Calculated properties

short-circuited Rh/o-Hf0.5Zr0.5O2/Rh heterostructure (polar Pca2_1 phase, all layers (111)-oriented), 6 cation planes thick, ordered alloy, fcc Rh strained to fit the film, abrupt single-domain model, polarization counted from cubic fluorite, at the interface that the polarization points toward by r2SCAN+rVV10 (remark: not checked against measurements) -> distance from the film's outermost cations to the electrode's first plane 2.74 Å, buckling of the electrode's first plane 0.19 Å, Bader charge of the nearer half of the electrode -1.14 e/nm², mean Bader charge of the film's outermost O -1.25 e, greatest height of the film's O beyond its outermost cations 0.78 Å
shorted MIM capacitor with a wurtzite AlN(0001) dielectric and Pt(111) electrodes, 10 cation planes thick, fcc Pt strained to fit the film, abrupt single-domain model, at the interface that the polarization points toward by r2SCAN+rVV10 (remark: not checked against measurements; an electrode reconstructed) -> distance from the film's outermost cations to the electrode's first plane 2.37 Å, buckling of the electrode's first plane 0.13 Å, Bader charge of the nearer half of the electrode -6.86 e/nm², mean Bader charge of the film's outermost N -2.35 e, greatest height of the film's N beyond its outermost cations -0.60 Å